amorphous InGaZnO4 (a-InGaZnO4), In atom (with a share of the trapped electrons; neighbours O at 2.07, 2.19, 2.37, 2.37 and 2.46 Å; nearest metal Zn at 2.71 Å; 2.0 Å from the defect) at an O vacancy (charge 0; the missing O was bonded to 1 In and 3 Zn; nearest metals Zn at 1.7 Å, Zn at 1.9 Å, In at 2.0 Å, Zn at 2.5 Å and Ga at 3.5 Å) / LAK on r2SCAN geometries (remark: such values missed their lab check, which had only other elements; a learned potential made the glass; it may ionize in a larger cell) / ¹¹⁵In quadrupole coupling C_Q (eQV_zz/h) -322 MHz / asymmetry parameter η of the electric field gradient tensor 0.73